Computed values

## H-covered GaP(001)-2×2, neutral Te atom on P's site, one H on each dimer, 1.18 nm² cell
HSE06-D3(BJ)//r2SCAN+rVV10 results
remark: r2SCAN+rVV10 missed its lab check; includes a rearrangement of the surface; its electronic state is in doubt
segregation energy from the ninth atomic layer to the top atomic layer (a covered site) (negative if favourable): -0.78 eV